Simulation summary

Crystal, Space group, Case, Functional, Remark, Result
Mg3HfNi4(110) surface, "P4/mmm, no. 123", thickness t = 4.3 Å, GAM, -, workfunction 3.49 eV
FeZn2Al6, "P-62m, no. 189", "neutral Zn_Al center (13-fold site), 27-site supercell", BEEF-vdW, -, density of states within about 0.4 eV of the Fermi energy 0.464 states/eV per atom
CsAsH, "C2/m, no. 12", "neutral Va_H center, 54-site supercell", hybrid DFT (HSE06), doubtful, theoretical widest band gap in the vicinity of the Fermi level 0.664 eV; theoretical HOMO-LUMO gap 0.664 eV
LaAlF6, "Fm-3m, no. 225", -, DFT-PBEsol, -, cell parameter a 8.258 Å; crystallographic density Dx 3.301 g/cm^3; average nearest-neighbour interatomic distance 1.877 Å; La–neighbour distance averaged over the 6 closest atoms 2.314 Å
HfNbAu, "P4/nmm, no. 129", -, DFT-PBEsol, without LO-TO splitting, maximum zone-center phonon frequency (no LO-TO splitting) 228 cm^-1
GeSi5, Pmn21, "(100) surface, 7.7 Å film, hydrogen-capped", PET-OMAD-S (machine-learned potential), -, excess energy per unit surface area vs. the bulk and free H2 molecules 0.167 J/m^2
HfTa3V4C8, "Pm, no. 6", "neutral Va_C center (site 7 of 8), 32-atom simulation cell, with respect to the elemental phases", r2SCAN+SOC, doubtful: it includes the strain energy of another functional's geometry, energy of formation 0.35 eV
Ge5Si(10-11) surface, "P-62m, no. 189", "slab thickness 8.8 Å, H-passivated", DFT (LDA), -, EA 3.53 eV
ScTi2Al4, "I4/mmm, no. 139", "neutral Ti_Sc center, 28-site supercell", DFT (r2SCAN), -, density of states within about 0.4 eV of the Fermi energy 0.816 states/eV per atom
ZrTaSn2Se8, "P2/m, no. 10", "neutral Va_Se center (next to 2 Sn and 1 Ta), 36-site supercell", rev-vdW-DF2, -, density of states within about 0.4 eV of the Fermi energy 0.218 states/eV per atom
OsRu8As6, "R-3, no. 148", -, DFT-PBEsol, -, density of states within about 0.4 eV of the Fermi energy 0.718 states/eV per atom; excess enthalpy over a mechanical mixture of P-3m1 Ru3As2 and P-3m1 Os3As2 0.079 meV/atom
In2Al2BAs5, "R3m, no. 160", "Hf_In center (site 2 of 2), 1 out of 8", DFT (r2SCAN), doubtful, ΔE_sub 0.16 eV